{"compound": "β-Si3N4(0001) slab terminated by 6.0 NH2 and 6.0 NH per square nanometer of surface", "system": "C atom (bonded to 3 H and C; one of 8 alike) of intact adsorbed Hf(OiPr)4, coverage 0.67 × 10¹⁴ cm⁻²", "method": "HSE06 ΔSCF on r2SCAN+rVV10 geometries", "remark": "its lab check passed, but had no case like this", "core-level C 1s binding energy (from the vacuum level of the adsorbate-free surface, calibrated to one measured line) [eV]": 289.19}
{"compound": "hydroxylated monoclinic ZrO2(-111), with 4.5 bridging OH per nm²", "system": "C atom (in C3H9Si; bonded to 3 H and Si; one of 3 alike) of reacted SiMe3Cl (split into C3H9Si (on O) and Cl (on Zr)), coverage 0.75 per nm²", "method": "r2SCAN ΔSCF on r2SCAN+rVV10 geometries", "remark": "its lab check passed, but had no case like this; other products may be lower", "core-level C 1s binding energy (from the vacuum level of the adsorbate-free surface, calibrated to one measured line) [eV]": 289.11}